Computed values

gas-phase reaction ZnHF → ZnH + F by PBE0-D3(BJ) → Zn-F bond distance to the departing ligand in the reactant complex 1.737 Å, summed Wiberg-Mayer bond order to the departing ligand 0.30, compliance-based force constant of the bond that breaks 399 N/m, atoms-in-molecules (AIM) charge on the leaving ligand in the reactant -0.72 e, vertical bond dissociation energy, electronic energy only 534 kJ/mol